DFT results

formula  space group  system  theory  remark  electronic DOS in a window of about ±0.4 eV centered on the Fermi energy [states/eV per atom]
Na6 Sn2 Zn1  C2/m  -  vdW-DF-C09  -  0.149
A15 Nb3Pt  Pm-3n  -  r²SCAN  doubtful  0.990
hcp osmium  -  neutral nitrogen interstitial, biaxially strained by +1.5% in the (0001) plane, cell of 36 atoms  r²SCAN  -  0.552
N5 Sc1 V4  P4/mmm  -  LDA  -  0.642
HfTa2Si6  C222  neutral N interstitial, 36-atom cell  PBEsol  -  0.277
silicon ditelluride  -  indium on the silicon site in a sheet, 25% In doping  optB86b-vdW  -  0.462
Cd1 In2 Mg1 Ni4 Zr2  Amm2  -  PBEsol  -  0.602
Ni1 Sc1  P4/mmm  platinum on the nickel site, 6.25% Pt doping, +3% biaxial strain in the (001) plane  PBEsol  -  0.718